Calculated properties

Task: estimate the DFT-PBE result for NbRuB (space group P-62m) (under uniaxial strain of -3% in the [11-20] direction).
Answer: electronic density of states near the Fermi level (within about 0.2 eV) 0.622 states/eV per atom and uniaxial stress (tension positive) -10.60 GPa